Computed values

1. Nb2Co3Al (P63/mmc): DFT-PBEsol elastic constant C33 373.2 GPa, elastic constant C44 52.41 GPa, Poisson's ratio (Hill average) 0.323, longitudinal speed of sound in a polycrystal 6.405 km/s, transverse speed of sound in a polycrystal 3.274 km/s, elastic Debye temperature 466.3 K